Calculated properties

GaMg3, (111)-oriented slab, slab thickness of about 12 Å / HISS (remark: doubtful) / density of states within about 0.2 eV of the Fermi level: 0.320 states/eV per atom
Al3PAs2 in Cmc21 / TPSS (remark: doubtful) / electron effective mass: 0.31 m_e